DFT results

We ran r2SCAN meta-GGA on B2 RuV (Pm-3m) (under uniaxial strain of +4.5% in the [111] direction) and found that its theoretical energy band gap is 0.00 eV. In experiments on unstrained RuV (CsCl type, Pm-3m), the band gap is 0 eV (a metal, no gap).

We ran HISS on GaIrCa2N (P4/mmm) and found that its theoretical energy band gap is 0.00 eV.

We ran AM05 on Ba2H3Br (P-3m1) (shear strain of +4.5% between the [11-20] and [1-100] directions) and found that its E(ε) − E(0) is 2.743 meV atom⁻¹ and its shear stress component is 0.915 GPa.

We ran OFR2 on SnBi2Se2Te2 (R3m) (+1.6% biaxial strain in the (0001) plane) and found that its theoretical energy band gap is 0.00 eV.

We ran DFT (PBEsol) on MgNi2Ga (P4/mmm) and found that its mean atomic volume is 12.5 Å3/atom.

We ran DFT (PBEsol) on Cs3KAuCl3 (P4/mmm) and found that its harmonic mean of the directional hole effective masses is 0.587 m0, its shear modulus (VRH average) is 6.64 GPa, its VRH Young's modulus is 17.20 GPa, its maximum zone-centre phonon frequency ω_max of the modelled cell is 116.0 1/cm, its mixing energy relative to K4AuCl3 and Cs4AuCl3 in the Pm-3m structure is 18.49 meV atom⁻¹ and its VRH Poisson's ratio is 0.296.

When ZnRuSr (P-6m2) is calculated with mBEEF, the near-Fermi-level density of states (DOS, window half-width ≈ 0.2 eV) is 0.742 states/eV per atom and the Fermi velocity averaged over the Fermi surface is 3.819 10⁵ m/s.

We ran r2SCAN meta-GGA on L12 Ni3Au and found that its total magnetic moment per atom is 0.52 μB per atom. Experimentally, Ni0.75Au0.25 (alloy, Fm-3m) has a saturation moment per atom of 0.32 μB (quenched solid solution, from saturation magnetisation extrapolated to 0 K).

We ran HSE06 hybrid DFT on RhTeS2 (C2/m) (biaxial ε∥ = +2.4%, (001) plane) and found that its near-Fermi-level density of states (DOS, window half-width ≈ 0.2 eV) is 0.271 states/eV per atom and its Fermi velocity averaged over the Fermi surface is 6.592 10⁵ m/s.

We ran r2SCAN meta-GGA on Cu3Au-type CdPt3 (lattice parameters set to Pt3Ag values) and found that its near-Fermi-level density of states (DOS, window half-width ≈ 0.2 eV) is 0.916 states/eV per atom.

When alpha-cristobalite silicon(IV) oxide (P4_12_12) (biaxial ε∥ = +1%, (100) plane) is calculated with non-SCC DFTB (tight binding), the E(ε) − E(0) is 0.401 meV atom⁻¹ and the average in-plane normal stress (+ tensile, − compressive) is 0.473 GPa.

When dimagnesium tricarbide (C2/m) (under uniaxial strain of +1.2% in the [001] direction) is calculated with r2SCAN meta-GGA (remark: without LO-TO splitting), the highest phonon wavenumber at q = 0 (without LO–TO splitting) is 1730 1/cm.

When Al2InScN4 (P-4m2) (biaxial ε∥ = -1.2%, (100) plane) is calculated with DFT (PBEsol), the E(ε) − E(0) is 3.841 meV atom⁻¹ and the average in-plane normal stress (+ tensile, − compressive) is -3.959 GPa.

We ran r2SCAN meta-GGA on Sn4Sr (I4/mmm) and found that its near-Fermi-level density of states (DOS, window half-width ≈ 0.2 eV) is 0.431 states/eV per atom.

We ran vdW-DF2 on AuLi3Cl4 (R3m) and found that its lowest zone-center optical phonon frequency (negative if imaginary) is -58.92 1/cm.

We ran LDA+SOC on AlMnTe (F-43m) (remark: not the ground state) and found that its total magnetic moment per atom is 1.19 μB per atom.